Computed values

r2SCAN+rVV10 run on P63/mmc Ti2InN(0001) on I-4 ZnGa2S4(100) (remark: this method failed a lab check: work of separation) finished: work of separation = 2.71 J/m2